DFT results

Mg2TeS [I-42d] by HSEsol => energy of formation -1.3 eV per atom
KLa2CuSe4 [Cmcm] by r2SCAN+rVV10 => energy of formation -1.8 eV per atom
orthorhombic perovskite NdVO3 by r2SCAN meta-GGA => energy of formation -3.2 eV per atom
ScFeGe [P-62m] by r2SCAN meta-GGA => energy of formation -0.6 eV per atom
SnTe5 [P2/m] by optB86b-vdW => energy of formation -0.1 eV per atom
TaNb4Ga3 [I4/mcm] by r2SCAN meta-GGA => energy of formation -0.4 eV per atom
CoRu6Ga [P4/mmm] by r2SCAN meta-GGA => energy of formation 0.1 eV per atom
Tl2Cu2GeSe4 [Fmm2] by r2SCAN+rVV10 => energy of formation -0.3 eV per atom
Y3Ag2Al3 [Cmcm] by r2SCAN meta-GGA => energy of formation -0.5 eV per atom
NdTh2N3 [Fddd] by r2SCAN meta-GGA => energy of formation -1.7 eV per atom
Cu5Sc5O13 [P1] by r2SCAN meta-GGA => energy of formation -2.4 eV per atom
CaRhBi2 [Cmcm] by r2SCAN+rVV10 => energy of formation -0.4 eV per atom
Ba8BiCr7F40 [P1] by r2SCAN+U => energy of formation -3.6 eV per atom
CsAgZrTe3 [P2_1/m] by r2SCAN+rVV10 => energy of formation -1.0 eV per atom
Ag8In7WTe8Se8 [C2] by r2SCAN+rVV10 => energy of formation -0.3 eV per atom
Na2TaNiSe4 [C2/c] by r2SCAN+rVV10 => energy of formation -0.9 eV per atom
Zr2MoPd [Fm-3m] by r2SCAN+rVV10 => energy of formation -0.3 eV per atom
HfPt12Pb3 [P4/mmm] by r2SCAN meta-GGA => energy of formation -0.4 eV per atom
Ca7SnN6 [Ibam] by r2SCAN meta-GGA => energy of formation -0.9 eV per atom
Sr8Bi5I [I-4] by r2SCAN meta-GGA => energy of formation -1.2 eV per atom
Ga24RuB7N32 [P1] by r2SCAN meta-GGA => energy of formation -0.5 eV per atom
Y2Ni2Au [Cmmm] by r2SCAN meta-GGA => energy of formation -0.6 eV per atom
CdV2O6 [Pbcn] by r2SCAN+rVV10 => energy of formation -2.3 eV per atom
Dy2Ga2Al [C2/m] by r2SCAN meta-GGA => energy of formation -0.7 eV per atom
SrPtSi3 [I4mm] by r2SCAN meta-GGA => energy of formation -0.7 eV per atom
Lu17Al6CrO36 [P1] by r2SCAN meta-GGA => energy of formation -3.6 eV per atom
Ni7GeC32O32 [R3], spin-paired calculation by r2SCAN+rVV10 => energy of formation -0.6 eV per atom
Gd4Zr3O12 [P-1] by r2SCAN meta-GGA => energy of formation -3.8 eV per atom
CuZn2GaTe4 [I-4] by r2SCAN meta-GGA => energy of formation -0.5 eV per atom
Sr8Hg7BeS16 [P-1] by r2SCAN meta-GGA => energy of formation -1.3 eV per atom
brookite TiO2 [Pbca] by r2SCAN+rVV10 => energy of formation -3.4 eV per atom [measured: formation enthalpy = -941.8 kJ/mol (brookite, 298 K)]
FeGaTeO6 [P-31c] by HSE06 hybrid DFT => energy of formation -1.4 eV per atom